Simulation summary

At the PBEsol level, Ni2CoFe5(010) surface in Cmm2 (9.6 Å thick layer) shows a net spin moment of 1.97 μB per atom.
According to PBE, NiCoO3 in R3c has a net spin moment of 0.20 μB per atom.
At the PBE+D3(BJ) level, VHfS4 in P2/m shows a net spin moment of 0.17 μB per atom.
At the PBEsol level, CuMn3C in R-3m (remark: doubtful) shows a net spin moment of 1.39 μB per atom.
According to r2SCAN, CuMn3N in R-3m (remark: not the ground state) has a net spin moment of 1.96 μB per atom.
At the PBEsol level, the (001) surface of bcc Fe in Im-3m (11.3 Å film) shows a net spin moment of 2.50 μB per atom.
At the LDA level, Al2CrMnO4Cl4 in Fmm2 shows a net spin moment of 0.58 μB per atom.
At the HSE06 level, ReMnHg2O6 in Fm-3m (remark: not the ground state) shows a net spin moment of 0.40 μB per atom.
At the PBE level, the (010) surface of Fe2PtNi in C2/m (5.4 Å film) shows a net spin moment of 1.72 μB per atom.
At the PW91 level, a slab cut parallel to the (001) plane of FeMo2 (parent-cubic {110} orientation, thickness of about 13 Å, with replacement of the outermost molybdenum by rhenium) shows a net spin moment of 0.75 μB per atom.
According to PBEsol, AlMnBi2O6 in R3 has a net spin moment of 0.40 μB per atom.
According to r2SCAN, CoFeB in Fmmm has a net spin moment of 1.19 μB per atom.
According to PBEsol, the (100) surface of Co3Pd in Imm2 (7.7 Å film) has a net spin moment of 1.47 μB per atom.
According to HSE03, EuS(110) surface in Fm-3m (6.1 Å thick layer) has a net spin moment of 3.50 μB per atom.
According to PBE, the (100) surface of TiNbO4 in I-4m2 (5.9 Å film) has a net spin moment of 0.03 μB per atom.
At the rVV10 level, a 2D sheet of PtMoS3Se in Pm (1 ML) shows a net spin moment of 0.00 μB per atom.